Calculated properties

Task: estimate the ωB97M-V/SMD//B3LYP-D4 result for the first transition state in the aqueous cleavage of the Si-C bond of SiF3-CH2CH2SiH3 (a cluster model of SiC or SiCO) by acid hydrolysis with H3O⁺ (3 further explicit waters, etchant at 1 mol/L, associative path; at this point: Si-O forms).
Answer: WBI(Si–C_leaving) 0.80, IAO charge on the central Si atom 1.96 e, IAO charge on the leaving C -0.73 e and WBI(Si–O, forming) 0.24

Task: estimate the ωB97M-V/SMD//B3LYP-D4 result for the intermediate in the aqueous oxidation of the Si-C bond of Si(OH)F2-CH3 (a cluster model of a low-k organosilicate) by H2O2 with F⁻ (3 further explicit waters, etchant at 1 mol/L, its parts already together, multistep oxidation; at this point: adduct).
Answer: WBI(Si–C_leaving) 0.77, IAO charge on the central Si atom 1.87 e and IAO charge on the leaving C -0.93 e

Task: estimate the ωB97M-V/SMD//B3LYP-D4 result for the intermediate in the aqueous cleavage of the Si-C bond of Si(OH)3-CH2Si(OH)3 (a cluster model of SiC or SiCO) by HF (3 further explicit waters, etchant at 1 mol/L, associative path; at this point: adduct).
Answer: WBI(Si–C_leaving) 0.71, IAO charge on the central Si atom 1.83 e, IAO charge on the leaving C -1.19 e and Si-F Wiberg bond order (new bond) 0.42